Simulation summary

We ran RPBE//rev-vdW-DF2 on CH3CCHC(CH3)O* → CH3CCHC(CH2)O* + H* on Mo(110) and found that its activation energy from the adsorbed reactant is 0.69 eV. When the reaction Ru(dmbd)(CO)2* → Ru(CO)2* + dmbd* on Ru(10-15) (dmbd: 2,3-dimethylbutadiene) is calculated with rev-vdW-DF2 (remark: this method missed its lab check; a bond is so stretched that an adsorbate may be little more than its pieces), the activation energy from the adsorbed reactant is 0.45 eV. We ran r²SCAN+rVV10//rev-vdW-DF2 on the reaction cyclo[C(CH3)(O)CHCHCHCH]* → (MeCp)* + O* on Rh(211) (remark: the same calculation in rev-vdW-DF2 missed its lab check; the slab's lower magnetic state isn't used) and found that its activation energy from the adsorbed reactant is 0.41 eV. When the elementary step Al(CH3CH(CH2)CH3)2Br* → Al(CH3CH(CH2)CH3)2* + Br* over the Al-terminated (110) surface of γ-TiAl is calculated with rev-vdW-DF2 (remark: this method missed its lab check), the activation energy from the adsorbed reactant is 0.13 eV and the transition-state energy relative to the gas-phase reactant is -1.41 eV. When the formation of adsorbed carbon and boron atoms from BC adsorbed on Ir(211) is calculated with r²SCAN+rVV10//rev-vdW-DF2 (remark: the same calculation in rev-vdW-DF2 missed its lab check), the activation energy from the adsorbed reactant is 0.77 eV. We ran r²SCAN+rVV10//rev-vdW-DF2 on the reaction SiCl2* → SiCl* + Cl* on Si/Ti-terminated C54-TiSi2(131) (axes a < b < c) (remark: the same calculation in rev-vdW-DF2 missed its lab check) and found that its activation energy from the adsorbed reactant is 0.02 eV and its transition-state energy relative to the gas-phase reactant is -3.84 eV. We ran RPBE//rev-vdW-DF2 on CH3* → CH2* + H* on Cu(111) and found that its activation energy from the adsorbed reactant is 1.47 eV. When the splitting of cyclo[CH(SiH2)CHCHCHCH] into cyclo[CH(SiH)CHCHCHCH] and atomic hydrogen on silicon-terminated MnP-type RhSi(011) (all species adsorbed, axes b < a < c) is calculated with optB88-vdW//rev-vdW-DF2 (remark: the same calculation in rev-vdW-DF2 missed its lab check), the activation energy from the adsorbed reactant is 0.54 eV. When the surface dissociation step CH3CCHCCH3* + * → CH3CCHCCH2* + H* on Al/Ni-terminated NiAl(110) is calculated with r²SCAN+rVV10//rev-vdW-DF2 (remark: the same calculation in rev-vdW-DF2 missed its lab check), the activation energy from the adsorbed reactant is 0.45 eV. We ran r²SCAN+rVV10//rev-vdW-DF2 on the reaction TaNF2* → TaF2* + N* on N-terminated ε-TaN(10-11) (remark: the same calculation in rev-vdW-DF2 missed its lab check; the saddle has no imaginary mode on a rigid slab) and found that its activation energy from the adsorbed reactant is 1.52 eV. When the bond scission step HCN* → CH* + N* on the Mo/N-terminated (001) facet of β-Mo2N is calculated with rev-vdW-DF2 (remark: this method missed its lab check), the activation energy from the adsorbed reactant is 1.76 eV and the transition-state energy relative to the gas-phase reactant is -0.63 eV. We ran rev-vdW-DF2 on PtI2* -> PtI* + I* on PtSi(011) with Si termination, in the b < a < c setting (remark: this method missed its lab check) and found that its activation energy from the adsorbed reactant is 0.23 eV.